Simulation summary

[r2SCAN+rVV10] YZnInSe3 (Cmcm): density-of-states mass of conduction electrons = 2.0 m0, effective density of states in the conduction band at 300 K = 7.3e+19 per cm³, energy of the next conduction band above the lowest one = 0.00 eV, mh = 0.81 m0, valence band DOS mass = 1.3 m0, effective DOS Nv (T = 300 K) = 3.6e+19 per cm³
[r2SCAN+U] Na2SrU2O7 (I4/mmm): density-of-states mass of conduction electrons = 15 m0, effective density of states in the conduction band at 300 K = 1.5e+21 per cm³, energy distance to the next-lowest conduction band with the same spin orientation = 0.00 eV, valence band DOS mass = 34 m0, effective DOS Nv (T = 300 K) = 4.9e+21 per cm³, energy separation to the next valence band of the same spin = 0.00 eV
[r2SCAN] TlSn2(PO4)3 (R-3c): density-of-states mass of conduction electrons = 0.55 m0, effective density of states in the conduction band at 300 K = 1e+19 per cm³, energy of the next conduction band above the lowest one = 0.74 eV, mh = 5.4 m0, valence band DOS mass = 3.9 m0, effective DOS Nv (T = 300 K) = 2e+20 per cm³
[r2SCAN] KGeVS3 (P21/m): density-of-states mass of conduction electrons = 5.9 m0, effective density of states in the conduction band at 300 K = 3.6e+20 per cm³, energy distance to the next-lowest conduction band with the same spin orientation = 0.00 eV, E_CBM(opposite spin) − E_CBM = 0.70 eV, mh = 0.71 m0, valence band DOS mass = 1.2 m0